Calculated properties

At the PBE+U level, Li3FeSiO5 in C2 shows a ΔHf of -2.3 eV atom⁻¹. At the DFT-HSE06 level, rhombohedral Rb₃YCl₆ in R-3c shows an electronic dielectric constant of 2.27, a min. optical phonon freq. (Γ point) of 34 cm-1 and a maximum phonon frequency ω_max at Γ (with NAC) of 282 cm-1. According to GW (G0W0@r2SCAN), rhombohedral YAgO₂ in R-3m has a theoretical band-gap energy of 4.3 eV. According to r2SCAN+U, rhombohedral NaCrVF₆ in R3 has a calculated density of 3.43 g/cm³. According to DFT-r2SCAN, triclinic CuFeVO₅ in P-1 has a magnetic moment per atom of 0.0 μ_B/atom. At the r2SCAN+rVV10 level, Rb2Ni3Se4 in Fmmm shows a ΔHf of -0.7 eV atom⁻¹. According to HSE06 with spin-orbit coupling, AgInTe2 in I-42d has a HSE06 band-gap energy (SOC included) of 0.86 eV, a ΔSO (HSE06+SOC) of 0.793 eV, a HSE06 spin splitting at the valence band maximum of 3 meV, a Rashba spin-orbit coupling parameter at the top of the valence band in HSE06 of 0.23 eV Å, a fraction of the valence-band-edge spin texture along a single axis (HSE06) of 50 % and an overall uniaxial spin fraction at the valence band maximum in HSE06 of 50 %. In the lab, it shows a band gap of 1.0 eV. At the r2SCAN+rVV10 level, monoclinic La₃SnS₃ in C2 shows a calculated density of 5.77 g/cm³, a signed distance to the hull of all other phases (positive above) of 78 meV atom⁻¹ and an energy of cohesion of 5.68 eV atom⁻¹. According to r2SCAN+rVV10, Sn2Sb2Te5 in P-3m1 has a calculated density of 6.39 g/cm³ and an energy of cohesion of 2.98 eV atom⁻¹. According to DFT-r2SCAN, FeVO3 in P63/mmc has a magnetic moment per atom of 0.7 μ_B/atom. Experimentally, FeVO3 (phase not stated) has a saturation moment per atom of 0.03 μB (4.2 K, at 11 kG, weak net moment, vibrating coil magnetometer). At the rev-vdW-DF2 level, trigonal LiBiTe₂ in P-3m1 shows a calculated density of 6.67 g/cm³ and a signed distance to the hull of all other phases (positive above) of 8 meV atom⁻¹. At the DFT-r2SCAN level, orthorhombic VPdAs in Pnma shows a ΔHf of -0.5 eV atom⁻¹. According to r2SCAN+rVV10, orthorhombic LaZrPN₄ in Cmcm has a theoretical band-gap energy of 0.9 eV. According to r2SCAN+rVV10, triclinic lithium hexachloroindate in P1 has a calculated density of 2.92 g/cm³, a signed distance to the hull of all other phases (positive above) of 24 meV atom⁻¹ and an energy of cohesion of 3.37 eV atom⁻¹. According to DD-r2SCANH with spin-orbit coupling, rhombohedral lutetium tribromide in R-3 has a minimum direct energy gap less the fundamental gap with the dielectric-dependent hybrid DD-r²SCANH of 0.30 eV. At the the learned potential PET-MAD, at its own relaxed structure and not DFT's level, monoclinic LaThTaO₆ in Cc shows an average atomic volume at the MLIP-relaxed geometry of 14.08 Å^3/atom, a MLIP formation energy of the MLIP-relaxed structure of -3.729 eV atom⁻¹ and an energy above hull after MLIP-only relaxation of 10 meV atom⁻¹.